Computed values

orthorhombic LaPdSn2 (100) surface [Cmcm], 4.5 Å film by r2SCAN -> theoretical bandgap 0.00 eV
rhombohedral Ti2PtNiSi2 [R3m], v_Ti⁰ defect (10-fold site), 24-atom cell, from the pure elements by WC (remark: doubtful: it includes the strain energy of another functional's geometry) -> E_form 4.62 eV
InSbCl6 [P312], neutral Cl vacancy, 24-atom cell, from the pure elements by HSE06+D3(BJ) (remark: doubtful: it includes the strain energy of another functional's geometry) -> E_form 2.81 eV
monoclinic HfV2O6 (110) surface [C2/m], 12.9 Å film by PBEsol -> largest on-site spin moment 0.798 μ_B
trigonal U2PN2 (10-11) surface [P-3m1], 8.7 Å film by r2SCAN -> electron work function 1.88 eV
tetragonal AgSn (110) surface [I4/m], 15.0 Å film by HSE12s -> electron work function 4.29 eV
orthorhombic Sr2CaGa2Ge2 (010) surface [Immm], 6.9 Å film by r²SCAN-L (remark: doubtful) -> density of states N(E) averaged over approximately EF ± 0.2 eV 0.600 states/eV per atom
SrHfP2 [R3m] by PET-MAD-S 1.6 (machine-learned potential) -> softest optical mode frequency at q = 0 (negative if unstable) 92.20 cm^-1